Computed values

formula & space group & case & functional & remark & result \\
\hline
a-SiO2 with 4.1 surface OH sites per nm² & - & band of the O-H stretch of hydrogen-bonded OH bonded to Si (the higher in wavenumber of 2 such; one mode per cell) at the reacting site before the step O-H* + SiMe3(NC4H8) → O-SiMe2(NC4H8)* + CH4, lateral cell size 1.5 nm² & PBEsol & one small patch, and a learned potential made the glass & average length of the bonds undergoing the stretching vibration 0.994 angstrom \\
single Sb atom adsorbed on monolayer 1T-SnS2 & - & - & PBEsol & not checked against measurements & energy of adsorption from the free atom (negative for stable adsorption) -1.552 eV \\
B incorporated on the Si sublattice where Si-terminated NiSi2(111) meets Ta-terminated WC-type TaN(0001) in a coincidence lattice & - & optimal segregation site, A = 0.88 nm² per solute, coincidence lattice of 7:12 surface meshes, azimuthal rotation 10.9°, TaN strained by -1% and -1% & r2SCAN & an idealized interface, with no sites tried inside the TaN & shortest B-Ni distance from the solute 2.11 angstrom; shortest B-Si distance from the solute 2.15 angstrom; shortest B-Ta distance from the solute 2.33 angstrom; Bader charge of solute B -0.90 e; Voronoi cell volume of the B solute 12.3 Å³ \\
zinc blende Ge0.5Si0.5 & F-43m & chromium atom occupying a germanium lattice site, ordered structure, charge state -1, 3 unpaired electrons, free-carrier scattering neglected & HSE06 (partly with r2SCAN force constants) + T-matrix and Boltzmann transport & the same calculation in r2SCAN missed its lab check on dopants that give free carriers; leaves out scattering by the defect's spin or reorientation; rough, as its electronic state depends on the k-points; the real, disordered material conducts heat much less well; rough, as an atom is too loosely held to be harmonic & concentration of defects at which the phonon thermal conductivity at 300 K falls by 10% 7.4e+17 cm^-3; concentration of defects at which the phonon thermal conductivity at 300 K falls by 50% 1.4e+19 cm^-3 \\
outward diffusion of N at the Si-terminated C49-TiSi2(021) surface & - & axes a < c < b, 1.2 N atoms/nm², from its most stable site up to 2.37 Å deep to that on the surface & BEEF-vdW on rescaled rev-vdW-DF2 geometries & not checked against measurements; the real surface would probably be partly covered by its own adatoms & overall classical barrier height (ZPE excluded) 0.86 eV \\
MgO & - & cobalt atom occupying a magnesium lattice site, total magnetic moment 1 μB for q = +2 and 0 μB for q = +1 & HISS & the spin is unsure; such values missed their lab check & E_em^vert (e⁻ capture, initial q = +2) 6.12 eV; vertical optical ionization energy, hole to the valence band, initial charge state +2 1.69 eV \\
amorphous InGaZnO4 with an amorphous HfO2 overlayer & - & O vacancy with added 2 H (charge +4; 5.3 Å into the amorphous HfO2 from the interface; nearest its centre are O at 2.0 Å, Hf at 2.2 Å and H at 2.3 Å) in a stack & PBEsol on HSE06 geometries & atoms' shifts narrowly missed their lab check; one small model of the interface; includes a wider rearrangement of the stack; the passivant doesn't stay bonded at the defect & initial-state contribution to the defect-induced O 1s binding-energy shift of an atom 2.7 Å from the defect's center 0.40 eV; initial-state contribution to the defect-induced O 1s binding-energy shift of an atom 2.8 Å from the defect's center 0.41 eV; initial-state contribution to the defect-induced O 1s binding-energy shift of an atom 2.9 Å from the defect's center 0.35 eV; initial-state contribution to the defect-induced O 1s binding-energy shift of an atom 3.2 Å from the defect's center 0.91 eV; initial-state Hf 4f core-electron binding energy shift (ΔCEBE) induced by the defect on one atom lying 3.2 Å from its centre, the lower in value of 2 classes at that radius 0.11 eV; defect-induced initial-state Hf 4f binding-energy shift for one atom 3.2 Å from the defect center (higher-valued of 2 site types at that distance) 0.54 eV \\
α-Al2O3 & - & zinc atom occupying an aluminum lattice site next to an oxygen-site vacancy, charge +2, spin 1/2, about C1 symmetry, nucleus: Al with 6 O at 1.84 to 2.00 Å, 1.87 Å from the atom with the most spin & r2SCAN on HSE06 geometries & - & aluminum-27 nuclear quadrupole coupling eQV_zz/h 2.27 MHz; spin density integrated over the atom's Voronoi cell -0.002 electrons \\
tetragonal (P42/nmc) HfO2 with La on 3.12% of the cation sites and P on 3.12% of the cation sites & - & stress-free, one quasi-random Hf30LaPO64 cell & HSE06 & the same calculation in r2SCAN+rVV10 missed its lab check; the tetragonal cell is distorted, and is tetragonal only on average; linear only in small fields & mean static dielectric constant at fixed strain 37.9; smallest principal component of the clamped static dielectric tensor 21.3; middle principal static relative permittivity at fixed strain 40.1; highest principal component of the static clamped-strain permittivity 52.2 \\
bilayer of GaSe-type Ga2SSe (Se-Ga-Ga-S from the bottom) on HfS2 in AbC CbbC stacking & - & stacking written from the bottom layer up, anion sites capitalized, lattice mismatch fully accommodated by strain & rev-vdW-DF2 & not checked against measurements & Δφ (electrostatic potential in vacuum, above minus below) -111.9 mV \\
TaC & Fm-3m & interstitial bromine diffusion, stable configuration: substitutional Br on the C sublattice plus the ejected C atom & PBEsol on rescaled r2SCAN geometries & not checked against measurements; the small cell strains the interstitial, raising its energy; the small cell strains the saddle, raising its energy; a lower path may have been missed & migration energy for three-dimensional diffusion excluding zero-point energy 4.37 eV; migration energy E_m for three-dimensional diffusion including r2SCAN ZPE 4.37 eV \\
zinc-blende InP & F-43m & P on In's site next to a vacancy of In, charge -1, atom: P with 4 P at 2.18 to 2.26 Å, part of the defect & HSE06 ΔSCF on r2SCAN geometries & such values missed their lab check, which had only other elements; one k-point can split like atoms by about 0.3 eV & P 2p BE shift vs. pristine crystal 2.94 eV \\
ordered Hf0.5Zr0.5O2 & Pc & tungsten atom occupying a hafnium lattice site, polar orthorhombic phase, Hf and Zr in alternate (001) planes, charge 0, spin 1, about C1 symmetry, nucleus: Hf with 7 O at 2.05 to 2.25 Å, 3.53 Å from the atom with the most spin & HSE06 & - & spin density integrated over the atom's Voronoi cell 0.003 electrons; N_d↑ − N_d↓ in the atom's PAW sphere 0.002 electrons \\
bilayer of MoSiGeN4 (N-Si-N-Mo-N-Ge-N from the bottom) on MoSi2N4 sliding from AbBcBbA BaAcAaB to AbBcBbA CbBaBbC stacking & - & stacking written from the bottom layer up, anion sites capitalized, lattice mismatch fully accommodated by strain & LDA & not checked against measurements & a-axis lattice constant 2.902 angstrom; change in the vacuum-to-vacuum electric potential difference, top minus bottom -0.8 mV; switchable 2D sheet polarization (half the size of the change in dipole per area normal to the plane) 0.003 pC/m; sliding barrier (out of AbBcBbA BaAcAaB stacking) 44.13 meV per unit cell; sliding barrier per area (out of AbBcBbA BaAcAaB stacking) 6.050 meV/Å²; sliding barrier (out of AbBcBbA CbBaBbC stacking) 0.19 meV per unit cell \\
gaseous Sb(OEt)3 & - & name: triethoxoantimony & binary-encounter-Bethe (BEB) theory on G0W0 levels//ωB97X-D3(BJ) & this method missed its lab check & total electron ionization (EI) cross-section maximum 27.3 Å² \\
overlayer of CH3C on Al-terminated Ni2Al3(10-11) & - & simulation cell of 1.21 nm² in the surface plane & r2SCAN+rVV10//rev-vdW-DF2 & not checked against measurements & average formation energy per adsorbate at a coverage of 0.8 nm⁻², relative to gas-phase CH4 and H2 1.01 eV; average formation energy per adsorbate at a coverage of 4.1 nm⁻², relative to gas-phase CH4 and H2 1.18 eV; average formation energy per adsorbate at a coverage of 5.0 nm⁻², relative to gas-phase CH4 and H2 1.46 eV; average formation energy per adsorbate at a coverage of 5.8 nm⁻², relative to gas-phase CH4 and H2 1.66 eV; average formation energy per adsorbate at a coverage of 8.3 nm⁻², relative to gas-phase CH4 and H2 2.13 eV \\